Calculated properties

LDA run on Al2CuPt3 (P4/mmm), (110) slab, 8.0 Å thick film (remark: doubtful: it includes the strain energy of another functional's geometry) finished: specific surface energy = 1.9 J/m2
HSE12 run on Na2KP (Pmmn), (100) slab, 19.6 Å thick film finished: calculated energy gap = 0.9 eV